With HSE06, we obtain for the neutral point defect H_i in Pt5GaAs [P4/mmm] (28-atom simulation cell) an electronic density of states near the Fermi level (within about 0.4 eV) of 0.187 states/eV per atom. With MS0, we obtain for the point defect Nb_W in TaWMo3 [I4mm] (1 out of 5) an electronic density of states near the Fermi level (within about 0.4 eV) of 0.420 states/eV per atom. Calculations on the point defect Fe_Ni (site 2 of 3) in Pd3Ni3GeSi5 [P4mm] (1 out of 12) with r2SCAN yield an electronic density of states near the Fermi level (within about 0.4 eV) of 0.245 states/eV per atom. Calculations on a neutral W vacancy (8-fold site) in Ta2W3Mo2 [C2/m] (28-atom cell) with PBEsol yield an electronic density of states near the Fermi level (within about 0.4 eV) of 0.613 states/eV per atom. Calculations on V substituting for Cr in CrMnAl [I4mm] (1 in 9) with MGGAC yield an electronic density of states near the Fermi level (within about 0.4 eV) of 0.592 states/eV per atom. Calculations on In2PAs [P4/mmm] with r2SCAN yield an electronic density of states near the Fermi level (within about 0.4 eV) of 0.497 states/eV per atom. With HSE06, we obtain for the neutral point defect W_i in ZrWN2 [P-6m2] (32-atom simulation cell) an electronic density of states near the Fermi level (within about 0.4 eV) of 0.297 states/eV per atom. Calculations on the neutral point defect V_La in La2Zn4GaAl3 [P-4m2] (30-atom simulation cell) with TM yield an electronic density of states near the Fermi level (within about 0.4 eV) of 0.365 states/eV per atom. Calculations on φ-AgIn2 with LDA (remark: doubtful) yield an electronic density of states near the Fermi level (within about 0.4 eV) of 0.365 states/eV per atom. With N12-SX, we obtain for MgScNi4 [F-43m] an electronic density of states near the Fermi level (within about 0.4 eV) of 0.439 states/eV per atom. With r2SCAN, we obtain for Cr3Si [Pm-3n] an electronic density of states near the Fermi level (within about 0.4 eV) of 0.650 states/eV per atom. With r2SCAN+D3(BJ)+SOC, we obtain for IrAl2 [P31m] an electronic density of states near the Fermi level (within about 0.4 eV) of 0.236 states/eV per atom. With PBEsol, we obtain for the point defect Mo_W in NbWCr2 [P4/mmm] (1 out of 8) an electronic density of states near the Fermi level (within about 0.4 eV) of 0.637 states/eV per atom. Calculations on the point defect Ag_Pt (13-fold site) in Pt2PdGe [Fmmm] (1 out of 16) with r2SCAN yield an electronic density of states near the Fermi level (within about 0.4 eV) of 0.301 states/eV per atom. Calculations on Rh substituting for Pd in delafossite PdCoO2 [R-3m] (25% Rh) with HISS yield an electronic density of states near the Fermi level (within about 0.4 eV) of 0.103 states/eV per atom. Calculations on TiCoNi2Al4 [P4/mmm] with r2SCAN+SOC yield an electronic density of states near the Fermi level (within about 0.4 eV) of 0.534 states/eV per atom.